* ScReC₂ (P6₃/mmc, no. 194): r2SCAN, from the Fermi surface average plasma frequency 1.96 eV
* Ba₄Pd₃Si₅ (Pmm2, no. 25): r2SCAN, from the Fermi surface average plasma frequency 2.24 eV
* La₂C₂H (C2/c, no. 15): r2SCAN, from the Fermi surface average plasma frequency 2.27 eV
* Ti₅Ru₆Sb₃ (R3m, no. 160): r2SCAN, from the Fermi surface average plasma frequency 1.06 eV
* BaSi₅ (Imma, no. 74): r2SCAN+rVV10, from the Fermi surface average plasma frequency 4.62 eV
* Ba₃IrN₃ (P6₃/m, no. 176): PBEsol, from the Fermi surface average plasma frequency 2.14 eV
* BaTi₄S₈ (R-3m, no. 166): r2SCAN, from the Fermi surface average plasma frequency 2.39 eV
* KCu₄P₂ (Cmmm, no. 65): r2SCAN+rVV10, from the Fermi surface average plasma frequency 4.89 eV